r2SCAN predicts that a Ga atom (bonded to 4 O; 3.75 Å from the defect) at interstitial H (charge +1; as a hydroxyl; nearest metals Zn at 2.4 Å, In at 2.7 Å, In at 2.9 Å, Zn at 2.9 Å and In at 2.9 Å) in InGaZnO₄ with an amorphous structure (remark: not checked against measurements; a learned potential made the glass; includes a lasting rearrangement of the glass; without the cell's charged background, about 0.2 eV higher per unit of positive charge; with the core hole its sign may differ) has an initial-state Ga 1s binding-energy shift (relative to its element's mean in the defect-free film) of -0.39 eV and an initial-state Ga 1s binding-energy shift (relative to the same atom without the defect) of -0.04 eV.